Simulation summary

C<sub>4</sub>H<sub>3</sub>N<sub>3</sub> in Pc, #7 | r²SCAN+D4 (remark: doubtful) | hole mass (harmonic mean over directions): 5.850 m_e
Pb<sub>2</sub>Cd<sub>2</sub>SSe<sub>3</sub> in P3m1, #156 | GGA-PBEsol | hole mass (harmonic mean over directions): 0.645 m_e
Bi6O8Se in R-3 | r²SCAN (remark: doubtful) | hole mass (harmonic mean over directions): 1.783 m_e
Na2AgTlF6 in R3, -1% biaxial strain in the (11-20) plane | HSE (remark: doubtful) | hole mass (harmonic mean over directions): 5.662 m_e